DFT results

Compound & Space group & Theory & Heat of formation [eV/atom] \\
\hline
N$_{3}$Nb$_{2}$Ta$_{4}$ & C2/m, no. 12 & DFT-PBE & -0.94 \\
Cd$_{3}$S$_{2}$Se & R3, no. 146 & DFT-PBEsol & -0.60 \\